| Formula | Space group | System | Functional | Remark | Result |
|---|---|---|---|---|---|
| Zn7AgBa2 | P-4m2 | Au_Zn center (site 3 of 5), sublattice concentration 1/28 | HSE06 hybrid DFT | doubtful: it relaxed to a cell whose proportions differ from the given one's by over 8% | density of electronic states g(E) within roughly 0.4 eV on either side of the Fermi level 0.482 states/eV per atom |
| Bi3YC6N12 | R3 | - | r2SCAN meta-GGA | - | electron effective mass m* 0.79 m_e |
| RhY3Ge3 | P-1 | neutral Ge_Rh center, 28-atom supercell, referenced to the pure elements | r2SCAN meta-GGA | - | E_f 1.65 eV |
| RhRu2 | P-3m1 | (10-11) facet, 9.2 Å slab | DFT-LDA | doubtful: it includes the strain energy of another functional's geometry | surface energy per unit area 3.52 J/m^2 |
| LaIrCoP2 | I-4m2 | neutral C interstitial, 25-atom cell | PBEsol+DMFT | - | maximum long-time d-shell magnetic moment in the paramagnetic phase 0.257 Bohr magnetons; max. d-shell μ_inst 1.404 Bohr magnetons |
| Ga9NAs8 | P31m | neutral H interstitial, 36-atom cell, from the pure elements | MACE-MPA-0+D3(BJ) (machine-learned potential) | - | E_f 0.26 eV |
| CsAuH3 | I4/mmm | (100) surface, 12.5 Å film | HSE06 hybrid DFT | - | E_vac − E_CBM 1.79 eV |
| TaW3Mo4 | Immm | (010) surface, 11.2 Å film | HSE06 hybrid DFT | - | density of electronic states g(E) within roughly 0.2 eV on either side of the Fermi level 0.498 states/eV per atom |
| RbAgO2 | Cmcm | - | AM05 | - | volume 21.8 Å³/atom |
| AgY3Mg2 | P4/mmm | (1 1 0) facet, 10.4 Å slab | r2SCAN+SOC | doubtful: it includes the strain energy of another functional's geometry | surface energy per unit area 1.06 J/m^2 |
| VMo2Se5Te | Cm | sheet, 1 ML | HSE12s | doubtful: this k-mesh is coarse for a metal | valence band maximum below the vacuum level 5.86 eV |
| HgCd2PbSe4 | I-42m | - | MACE-MPA-0 (machine-learned potential) | - | bulk modulus B 34 GPa |
| Al10IrCuCo8 | P2/m | - | r2SCAN meta-GGA | - | average distance between Cu and its 8 nearest neighbours 2.483 angstrom; average distance between Ir and its 8 nearest neighbours 2.518 angstrom |
| NiTaSi | P-62m | neutral V_Si center (next to 3 Ni and 6 Ta), 27-atom supercell, referenced to the pure elements | HSE06 hybrid DFT | doubtful: it includes the strain energy of another functional's geometry | E_f 3.25 eV |
| Fe6ZrP4 | P-6m2 | neutral V_P center (9-fold site), 33-atom supercell, referenced to the pure elements | r2SCAN meta-GGA | doubtful | E_f 2.39 eV |
| Al3CuPd2 | P4/mmm | (1 0 1) facet, 8.6 Å slab | DFT (PBEsol) | - | density of electronic states g(E) within roughly 0.2 eV on either side of the Fermi level 0.417 states/eV per atom |